a single Cu adatom on Ir(111) under 3% of biaxial compression / transition-state theory on PBEsol with r2SCAN+rVV10's prefactor (remark: not checked against measurements) / rate constant k_hop(25 °C) per path, easiest direction: 6.6e+09 s⁻¹ / rate constant k_hop(100 °C) per path, easiest direction: 2.1e+10 s⁻¹ / rate constant k_hop(250 °C) per path, easiest direction: 7.9e+10 s⁻¹
gaseous InMe(OSiMe3)⁻, singlet, anion of: methyl(trimethylsiloxo)indium / ωB97X-D3(BJ) / zero point energy (ZPE): 4.036 eV
gas-phase reaction Rh(EtCp)(cod) → Rh(EtCp) + cod, cod: 1,5-cyclooctadiene / r2SCAN-D4//PBE0-D3(BJ) (remark: not checked against measurements) / ΔHr(T = 298 K): 386.2 kJ/mol
polar orthorhombic (Pca21) HfO2 with Ce on 12.5% of the cation sites, with the dopants filling adjacent cation planes in turn, normal to the polar phase's a axis, stress-free, Hf28Ce4O64 cell, single domain, axis 1 the long one and 3 along the polarization as counted from fluorite / DFT (r2SCAN) (remark: not checked against measurements) / piezoelectric coefficient e33: -1.62 C/m2 / piezoelectric coefficient e31: -1.82 C/m2 / piezoelectric coefficient e32: -1.64 C/m2 / piezoelectric coefficient e15: -0.26 C/m2 / piezoelectric coefficient e24: 0.62 C/m2
Si dangling bond with three Si back-bonds near the SiO2/Si0.75Ge0.25(001) interface, the Si0.75Ge0.25 strained to Si, 0.8 Å into the Si0.75Ge0.25 from interface 2, total charge -1, reaction: Si-H + H in a bond of the channel → bare Si + H2 / DFT (r2SCAN) (remark: one path at one site in one model; the bonds that change differ from those named; the reactants have a lower arrangement; the same calculation in HSE06 missed its lab check) / activation energy of the forward reaction: 0.80 eV
amorphous indium gallium zinc oxide with an atomic ratio of In:Ga:Zn = 1:2:1, Ga atom (neighbours O at 1.82, 1.84, 1.85 and 1.90 Å; nearest metal Zn at 3.17 Å; 4.66 Å from the defect) at an O vacancy (charge +1; the missing O was bonded to 2 Ga and 1 Zn; nearest metals Zn at 1.8 Å, Ga at 1.8 Å, Ga at 2.9 Å, Ga at 3.2 Å and Ga at 3.2 Å) / DFT (r2SCAN) (remark: not checked against measurements; a learned potential made the glass; this method's Ga and In couplings were 30 to 70% too small in two measured radicals; the isotropic part lacks core polarization; this form is never the stable one in HSE06) / A_iso(⁶⁹Ga): 34.7 MHz / ⁶⁹Ga principal hyperfine coupling (smallest in magnitude): 32.4 MHz / intermediate-magnitude principal value of the ⁶⁹Ga hyperfine tensor: 32.7 MHz / gallium-69 principal hyperfine parameter A of largest magnitude: 38.9 MHz
cubic indium phosphide in F-43m, no. 216, Si_In at the In core of the 30° Shockley partial dislocation, Burgers vector 1/6⟨112⟩, line along ⟨110⟩, glide plane (111), core structure: glide set, with its core atoms paired along the line, one defect per 16.7 Å of line / DFT (r2SCAN) / dNN(Si), bulk, q = +1: 2.31 Å / Löwdin partial charge of Si in the bulk for the +1 charge state: 0.48 e
OH-terminated amorphous SiO2 (4.1 OH nm⁻²), reaction O-[C5H15N2Si]* + MoO2Cl2 → O-MoOCl2(O[C5H15N2Si])* at a full inhibitor layer of tris(dimethylamino)(methyl)silane (bound by SiMe(NMe2)3 + H* → SiC5H15N2* + C2H7N; 1.4 per nm²), cell footprint 1.45 nm², gas pressure set to 10 Pa / transition-state theory on r2SCAN+rVV10 (remark: not checked against measurements; a higher saddle may lie on the way; an unconfirmed saddle; one patch of a glass that a learned potential made; other bonds change too; the slab has a lower form; with estimated vibrations) / log10 of the forward prefactor in s⁻¹ at 400 °C, with the adsorbed state as the initial state: 13.2 / log10 of the forward rate constant from the adsorbed state (s⁻¹) at 400 °C: 9.2
the aqueous cleavage of the Si-Si bond of SiH3-SiH3 (a cluster model of silicon) by water, 3 further explicit waters, in pure water, direct path with no adduct / DLPNO-CCSD(T)/CBS//B3LYP-D4 plus ωB97M-V/SMD solvation (remark: this method missed its lab check; in ωB97M-V/SMD it lies below a neighboring minimum, so is no barrier from that side) / Gibbs free energy change from the isolated reactants to the second transition state (involving 2 H transfers) at 25 °C: 118.9 kJ/mol
bond scission of adsorbed Ru(C2H5)Cl3 that gives RuCl3* and C2H5* on the Al-terminated (100) surface of RuAl / harmonic transition-state theory on r2SCAN+rVV10//rev-vdW-DF2 (remark: the same calculation in rev-vdW-DF2 missed its lab check on barriers) / base-10 logarithm of the forward reaction rate constant in s⁻¹ at 200 °C: -4.4 / base-10 logarithm of the forward reaction rate constant in s⁻¹ at 300 °C: -1.2 / base-10 logarithm of the forward reaction rate constant in s⁻¹ at 400 °C: 1.1
aqueous half-reaction [VO(OH)(H2O)4]⁺ + e⁻ ⇌ [V(OH)3(H2O)3] / r2SCAN-D4/SMD//B3LYP-D4 with 12 explicit outer waters (remark: the method's mean absolute error on like measurements is 0.30 V) / standard electrode potential vs SHE: -0.16 V
gas-phase reaction CH3CH2SH + Si(OCH3)(OSiH3)3 → CH3OH + Si(OSiH3)3(SCH2CH3), second reactant: a molecular model of a methoxy group; surface modeled: silica / PW6B95-D3(BJ)//ωB97X-D3(BJ) (remark: not checked against measurements) / 298 K activation enthalpy for the singlet channel measured from the separated-reactant asymptote: 114.1 kJ/mol
TiCl4(ads) + AlCl2(ads) → AlCl3(ads) + TiCl3(ads) on Al-terminated γ-TiAl(110) / rev-vdW-DF2 (remark: this method puts whole depositions too far uphill) / ΔrE for separately adsorbed species: 0.31 eV
HfZrO4 in Cmmm, Gd on Hf's site / r2SCAN with HSE06 band edges + a polaron self-interaction correction (remark: this method missed its lab check on levels) / ZPL energy for electron capture by the 0 charge state: 4.71 eV / relaxation energy E_rel (electron capture, initial charge 0): 1.28 eV / average phonon energy ⟨ħω⟩ for electron trapping at a defect of charge 0: 49 meV / Huang–Rhys factor (lower bound) for electron capture in the 0 charge state: 26.2 / classical barrier for nonradiative electron capture in the 0 charge state: 2.30 eV / spectral width of the emission at T = 300 K (e⁻ capture, initial q = 0): 0.69 eV
polar orthorhombic (Pca21) Hf0.5Zr0.5O2 with Si on 6.25% of the cation sites, (111) film at -2% biaxial strain, one quasi-random Hf15Zr15Si2O64 cell / r2SCAN+rVV10 / mean Si charge state from Bader partitioning, positive for electron loss: 3.31 e / mean Hf charge state from Bader partitioning, positive for electron loss: 2.72 e / mean Zr charge state from Bader partitioning, positive for electron loss: 2.69 e / mean O charge state from Bader partitioning, positive for electron loss: -1.37 e
cubic aluminum in Fm-3m, no. 225, F interstitial at the (1/2)⟨110⟩ dislocation of 60° character, dislocation with b = 1/2⟨110⟩ lying along ⟨110⟩ in the (111) slip plane, defect–image distance 8.5 Å along the line / DFT (PBEsol) / F nearest-neighbour distance in bulk: 2.01 Å / Löwdin charge of F in the bulk: -0.38 e